First-principles data

When 1T-CrS2 is calculated with r2SCAN, the DOS within ~0.2 eV of EF is 0.482 states/eV per atom, the Fermi velocity averaged over the Fermi surface is 4.077 10⁵ m/s, the spin polarization ratio near the Fermi energy is 67.12 % and the maximum site-projected spin moment is 2.551 μ_B.
We ran LDA on MoSiC2 (#156) and found that its V/N is 11.2 Å^3/atom.
We ran HSE06 on a sheet of PbO (+0.5% biaxial strain in its plane) and found that its electron affinity is 1.79 eV.
When AlB2N3 (Fmm2) is calculated with r2SCAN+rVV10, the a is 6.350 Å, the b is 8.124 Å, the cell parameter along the c axis is 4.668 Å, the density is 2.499 g/cm^3 and the mean nearest-neighbour distance is 1.512 Å.
We ran r2SCAN on ordered Ga0.5Al0.5Sb0.5As0.5 (#160) (remark: doubtful) and found that its conduction-band effective mass is 0.22 m_0.
When SnCuAuSb (#156) is calculated with PBE, the product of resistivity and electron mean free path in the ab plane is 9.946 10⁻¹⁶ Ω m² and the ρλ along the c-axis is 13.41 10⁻¹⁶ Ω m².
When RbAgIn2Br8 (P-1) (at 1 GPa) is calculated with PBEsol, the calculated bandgap energy is 0.79 eV.
When BiSbSe3 (R3m) (+1% biaxial strain in the (0001) plane) is calculated with PET-OMAD-S+D3(BJ) (machine-learned potential), the V/N is 25.9 Å^3/atom.
We ran HSE06@PBE on a nanosheet of InCl (constrained to the InBr lattice) and found that its calculated bandgap energy is 3.63 eV.
When SnMn3C (#115) is calculated with optB88-vdW, the ΔEf is 0.00 eV per atom.
When IrLaKO4 (#107) is calculated with SevenNet-l3i5 (machine-learned potential), the elastic stiffness c44 is 35.18 GPa.
We ran RPBE on NiCu5 (P4/mmm) and found that its calculated bandgap energy is 0.00 eV.
When hexagonal MoP (biaxially strained by +2% in the (10-10) plane) is calculated with PBE, the DOS within ~0.2 eV of EF is 0.411 states/eV per atom, the Fermi velocity averaged over the Fermi surface is 5.949 10⁵ m/s, the strain energy is 15.48 meV per atom and the mean biaxial stress (tension positive) is 8.498 GPa.
When Mn2PBr (#156) is calculated with PBEsol (remark: not the ground state), the DOS within ~0.2 eV of EF is 0.623 states/eV per atom, the Fermi velocity averaged over the Fermi surface is 2.090 10⁵ m/s, the spin polarization ratio near the Fermi energy is -63.83 % and the maximum site-projected spin moment is 3.839 μ_B.
We ran r2SCAN on Cd3Pb3S2Se4 (#99) and found that its ΔEf is -0.63 eV per atom.
When SiC (4H, P63mc) at ambient pressure is measured, the electronic permittivity is 6.56 (in the basal plane). When 4H-SiC (P63mc) (at 9 GPa) is calculated with AM05, the orientationally averaged electronic relative permittivity εr,∞ is 7.104.
We ran LDA on a nanosheet of H2FeO2 and found that its calculated bandgap energy is 0.00 eV.
We ran PBE on SnPt2Mn2Sb (#160) and found that its V/N is 20.5 Å^3/atom.
We ran PBEsol on ordered Hf0.125Zr0.75Ti0.125N (#10) and found that its DOS within ~0.4 eV of EF is 0.331 states/eV per atom.
We ran rev-vdW-DF2 on WReTe4 (P-6m2) (at 1.5 GPa) and found that its DOS within ~0.2 eV of EF is 0.611 states/eV per atom.
We ran rigid-ion Morse (force field) on Ba2GeO4 (Pnma) and found that its V/N is 17.5 Å^3/atom.
When SnIn3Ag3Sb (#25) is calculated with PBE (remark: doubtful: it includes the strain energy of another functional's geometry), the ΔEf is 0.10 eV per atom.
We ran PBE on Ni2La2SmSb7 (#65) and found that its V/N is 25.6 Å^3/atom.
We ran PET-OMat-S (machine-learned potential) on Al3In3P2As4 (#8) (remark: without LO-TO splitting) and found that its highest Γ-point phonon frequency is 368 cm⁻¹.